Computed values

Task: estimate the r2SCAN meta-GGA result for Ru$_{2}$Si$_{2}$Yb (space group I4/mmm, No. 139) (remark: doubtful).
Answer: lattice constant a 4.161 Å and lattice constant c 9.549 Å